Computed values

## SrHSBr in P6₃mc
hybrid DFT (HSE06) results
calculated band gap: 5.18 eV

## BaAl₂O₄ in C2, -1.2% axial strain in the [001] direction
DFT (r2SCAN) results
remark: doubtful
lowest optical phonon at the zone centre (negative if imaginary): 48.19 cm⁻¹
mean electronic relative permittivity: 2.860
long-wavelength refractive index (mean over directions): 1.691
experiment: unstrained BaAl2O4 (P63): refractive index 1.683 (at 589 nm)

## CsBa₂TlI₆ in R3
PET-MAD-S 1.6 (machine-learned potential) results
bulk modulus: 12 GPa

## Cd₂PtAg in Pmmm
DFT-PBEsol results
volume: 17.3 Å³/atom

## Nb₄InAlC₂ in P6̄m2
DFT-PBEsol results
remark: without LO-TO splitting
top optical phonon: 651 cm-1

## Be₄IrGa in F4̄3m
DFT-PBEsol results
remark: doubtful: the gap is so narrow that the bands may be inverted
hole mass (harmonic mean over directions): 0.227 m_e

## In2AlP2As in I-4m2
DFT (LDA) results
volume: 24.2 Å³/atom

## Ta₄CuAu₂ in Cmmm, lattice parameters set to Ta₄CuNi₂ values
PET-OMat-S (machine-learned potential) results
lowest optical phonon at the zone centre (negative if imaginary): 74.69 cm⁻¹